Simulation summary

| compound | symmetry | theory | result |
|---|---|---|---|
| SnIr2Se3 | P21 | DFT-r2SCAN | calculated Eg 0.00 eV |
| Li2CaPd2O4 | C2/m | DFT-r2SCAN | calculated minimum vertical gap between the valence and conduction bands 1.94 eV |